## TaVIr2O8 in Immm, +0.5% biaxial strain in the (001) plane
r2SCAN meta-GGA results
density of electronic states g(E) within roughly 0.4 eV on either side of the Fermi level: 0.310 states/eV per atom
spin polarization near the Fermi level: 27.39 %
maximum local spin moment: 1.099 μ_B
E_strain: 1.142 meV per atom
mean in-plane stress σ∥ (positive = tensile): 3.363 GPa

## Al2InP3 in P6_322, -2.4% biaxial strain parallel to (10-10)
DFT-LDA results
density of electronic states g(E) within roughly 0.4 eV on either side of the Fermi level: 0.283 states/eV per atom

## La3Cu2 in Fmmm
DFT (PBEsol) results
density of electronic states g(E) within roughly 0.4 eV on either side of the Fermi level: 1.103 states/eV per atom

## tungsten triselenide in Imma
HSE06 hybrid DFT results
density of electronic states g(E) within roughly 0.4 eV on either side of the Fermi level: 0.431 states/eV per atom
maximum phonon frequency at Γ (simulation cell): 300.6 cm-1

## indium antimonide in Cmcm, +3.6% biaxial strain parallel to (010)
AM05 results
density of electronic states g(E) within roughly 0.4 eV on either side of the Fermi level: 0.455 states/eV per atom

## Cu3AuSb8 in C2/m
r2SCAN+SOC results
density of electronic states g(E) within roughly 0.4 eV on either side of the Fermi level: 0.428 states/eV per atom
energy of mixing ΔE_mix (reference states: CuSb2 and AuSb2, both in space group Pnnm): -2.646 meV per atom

## Zn6S5Se in C2/m
BEEF-vdW results
density of electronic states g(E) within roughly 0.4 eV on either side of the Fermi level: 0.301 states/eV per atom

## NbSn3Se8 in P2/m
r2SCAN+D3(BJ) results
density of electronic states g(E) within roughly 0.4 eV on either side of the Fermi level: 0.211 states/eV per atom

## ordered Ta2Si0.25Ge0.75 in P422
DFT (PBEsol) results
density of electronic states g(E) within roughly 0.4 eV on either side of the Fermi level: 0.606 states/eV per atom
modulus of rigidity (Hill average): 103.3 GPa
Young's modulus (Voigt–Reuss–Hill average): 267.7 GPa
C11: 329.4 GPa
C12: 172.3 GPa
C13: 164.5 GPa

## Hf2NbRh6Zn3 in Immm, uniaxial strain ∥ [010]: -0.75%
DFT (PBEsol) results
density of electronic states g(E) within roughly 0.4 eV on either side of the Fermi level: 0.450 states/eV per atom
E_strain: 0.183 meV per atom
uniaxial normal stress (compression negative): -0.666 GPa

## NbRu5 in Cmmm
DFT (PBEsol) results
density of electronic states g(E) within roughly 0.4 eV on either side of the Fermi level: 1.034 states/eV per atom
modulus of rigidity (Hill average): 144.6 GPa
Young's modulus (Voigt–Reuss–Hill average): 374.2 GPa
maximum phonon frequency at Γ (simulation cell): 237.8 cm-1
VRH Poisson's ratio: 0.294
polycrystalline longitudinal sound velocity: 6.484 km s⁻¹

## Al6AsP2Sb3 in C2/m
r2SCAN meta-GGA results
density of electronic states g(E) within roughly 0.4 eV on either side of the Fermi level: 0.327 states/eV per atom

## Hf4GaGe in I422
DFT (PBEsol) results
density of electronic states g(E) within roughly 0.4 eV on either side of the Fermi level: 0.774 states/eV per atom
maximum phonon frequency at Γ (simulation cell): 238.3 cm-1

## CrB-type scandium monosilicide in Cmcm
HSE06 hybrid DFT results
density of electronic states g(E) within roughly 0.4 eV on either side of the Fermi level: 0.394 states/eV per atom

## ZrMo2N3 in P4/mmm
r2SCAN+rVV10 results
density of electronic states g(E) within roughly 0.4 eV on either side of the Fermi level: 0.628 states/eV per atom

## YSn3Sb4 in Pm-3m
r2SCAN+rVV10 results
density of electronic states g(E) within roughly 0.4 eV on either side of the Fermi level: 0.497 states/eV per atom